Simulation summary

| Compound | Space group | System | Functional | Result |
|---|---|---|---|---|
| KFeCrV<sub>2</sub>O<sub>8</sub>(OH) | P2<sub>1</sub>/m, No. 11 | - | DFT (r2SCAN) | E(lowest collinear) − E(spin spiral) 0.8 meV per magnetic atom; twist rate of the spin spiral 192 ° per nm; real-space periodicity of the spiral magnetic order 19 Å; deviation from collinearity of the nearest mutually rotated spins in the spin spiral 55 degrees |
| Nb<sub>2</sub>PdSn<sub>2</sub> | Pma2, No. 28 | - | DFT (r2SCAN) | volume 19.6 Å³/atom |
| Li<sub>3</sub>CoH<sub>6</sub>(110) slab | C2/m, No. 12 | NSP calculation | DFT (r2SCAN) | E<sub>vac</sub> − E<sub>VBM</sub> 4.98 eV |
| Sb<sub>2</sub>SiSe<sub>5</sub> | P-1, No. 2 | - | r2SCAN+rVV10 | volume 30.1 Å³/atom |